According to r²SCAN with the RPA's correction, a neutral Mo vacancy in Mo5C2 (C2/c) has a RPA-corrected vacancy formation energy of the least electronegative element of 3.10 eV.